DFT results

compound, symmetry, system, method, result
LiBeBO3, "P-1, #2", -, r²SCAN, optical permittivity ε_opt 2.62; min. optical phonon freq. 151 cm^-1; wavenumber of the highest vibrational mode at the Brillouin zone center with TO–LO splitting 1509 cm^-1; 1/ε_∞ − 1/ε_0 0.211
sulvanite-type copper tantalum telluride, -, -, r2SCAN+rVV10, electron DOS mass 2.35 m_e; effective electron mass m_n* in the direction of lowest mass 1.00 m_e; m*_e along the heaviest axis 1.00 m_e; splitting between the lowest and next conduction bands at the conduction band minimum 0.52 eV; DOS effective mass m_d* for holes 1.19 m_e; smallest principal effective mass of holes 0.56 m_e
TlIn3I2Br2, "P2_1/m, #11", -, HSE06, theoretical direct gap E_g^dir 1.78 eV
potassium metatitanate, "Cmc2_1, #36", -, r2SCAN+rVV10, V/N 18.7 Å³/atom
Tm2GaGe2, "P4/mbm, #127", -, r²SCAN, formation enthalpy -0.76 eV/atom
In2AsP, "P3m1, #156", -, "a calculation of effective masses (r2SCAN on HSE06+D3's structure, without spin-orbit coupling)", smallest principal effective mass of holes 0.48 m_e; m_h* along the heaviest direction 12.21 m_e; vertical energy spacing from the valence band edge to the next band below 0.00 eV; minimum energy separation to the next conduction band for states near the CBM 0.33 eV; minimum energy spacing between the highest and second-highest valence bands near the band edge 0.00 eV; average effective mass of the heavier carrier (r2SCAN) 0.71 m_e
Cu2CdSiSe4, "I-4, #82", -, r²SCAN, theoretical VBM–CBM gap 0.88 eV
LiYPd2As2, P63/mmc, -, PBEsol, Allen–Dynes logarithmic average frequency 10.8 meV; London magnetic penetration depth of the defect-free crystal 55 nm; superconducting coherence length in the clean limit 242 nm; relative spread of the superconducting gap Δ_k across the Fermi surface 57 %; product λ⟨ω²⟩ of EPC constant and mean square phonon frequency 127 meV²
LiCl, P63mc, gap: G0W0, the Bethe-Salpeter equation (on r2SCAN's bands), Bethe-Salpeter binding energy E_b of the first singlet exciton 1.242 eV; energy of the first bright exciton relative to the lowest singlet exciton 0.000 meV; total oscillator strength per unit volume of the lowest-energy bright exciton 6.40 per nm³; E(S_1) − E(T_1) 173.2 meV
RbPd2Bi2, "I4/mmm, #139", -, r2SCAN+rVV10, V/N 27.6 Å³/atom
ZrP2O6, R-3, -, HSE06, theoretical direct gap E_g^dir 5.83 eV
Cu2GaAlS4, I-4, -, r²SCAN, V/N 18.5 Å³/atom